wurtzite CdSe [P6₃mc, No. 186], (0001) plane strained biaxially by -0.5%; r2SCAN0; theoretical E_g 2.61 eV; vs experiment: unstrained CdSe (P63mc): band gap = 1.8 eV (295 K)
AgPdSn [Amm2, No. 38], keeping the AgInSn lattice; SCAN+rVV10; theoretical E_g 0.00 eV